{"formula": "4H-silicon carbide", "case": "substitutional N impurity at the C site neighboring a substitutional O impurity at the C site (N_C–O_C), on the hexagonal site of C and the hexagonal site of C, net spin 0 μB at charge +3 and 1 μB at charge +2", "xc": "DD-r²SCAN", "remark": "the pair isn't bound at some charges; such values missed their lab check", "Franck–Condon relaxation energy in charge state +3 after a vertical transition from charge state +2 [eV]": 1.20, "Franck–Condon relaxation energy in charge state +2 after a vertical transition from charge state +3 [eV]": 0.57}
{"formula": "wurtzite zinc oxide", "case": "substitutional Cu impurity at the Zn site neighboring an O vacancy (Cu_Zn–V_O), net spin 0 μB at charge +1 and 1 μB at charge 0", "xc": "HISS", "remark": "a lower electronic state was found; one charge is never the lowest (negative U); such values missed their lab check", "Franck–Condon relaxation energy in charge state +1 after a vertical transition from charge state 0 [eV]": 2.95}